{"formula": "ZrSeS₂", "sg": "P2₁/m", "xc": "HSE06+D3", "volume [Å³/atom]": 21.0}
{"formula": "TiNb₃S₆", "sg": "P6₃22", "xc": "r2SCAN", "volume [Å³/atom]": 18.2}
{"formula": "Sb₃AsS₆", "sg": "Pmc2₁", "case": "palladium replacing antimony (Pd_Sb)", "xc": "r2SCAN+rVV10, against HSE06's band edges", "peak of the defect's emission [eV]": 0.69, "defect's classical barrier to capture [eV]": 0.33}
{"formula": "NbSeS", "sg": "P3̄m1", "xc": "rev-vdW-DF2", "density [g/cm³]": 5.54, "energy above competing phases [meV/atom]": 27, "states at Fermi level [per eV per atom]": 1.00}
{"formula": "brunogeierite (Fe₂GeO₄)", "xc": "r2SCAN+U", "density [g/cm³]": 5.50, "energy above competing phases [meV/atom]": -43, "measured": "density = 5.51 g/cm³ (spinel, X-ray density, natural brunogeierite)"}
{"formula": "TiMo₇", "sg": "P4/mmm", "xc": "r2SCAN", "bulk modulus [GPa]": 252}
{"formula": "Ag2MgSnSe4", "sg": "I-4", "xc": "HSE06", "calculated least direct gap [eV]": 1.30, "calculated band gap with spin-orbit coupling [eV]": 1.24}
{"formula": "Na5Hf2F13", "sg": "C2/m", "xc": "DD-RSH-CAM with spin-orbit coupling", "calculated excess of the least direct gap over the band gap by DD-RSH-CAM [eV]": 0.02}
{"formula": "HfNb₂Re", "sg": "Immm", "xc": "r2SCAN", "shear modulus [GPa]": 76, "Young's modulus [GPa]": 201}
{"formula": "V₄W₃Mo₄", "sg": "C2/m", "xc": "r2SCAN", "bulk modulus [GPa]": 259}
{"formula": "CuScW₂O₈", "sg": "P2/c", "xc": "r2SCAN", "bulk modulus [GPa]": 135}
{"formula": "double perovskite Ba₂NiWO₆", "case": "(111) face", "xc": "r2SCAN", "remark": "on (111), C next to Ba and Ni, H to Ba, Ni and O", "barrier to splitting gaseous CH4 in r2SCAN [eV]": 1.08, "barrier to splitting adsorbed CH4 in r2SCAN [eV]": 1.21, "transition-state energy for splitting CH4 in r2SCAN [eV]": 1.08}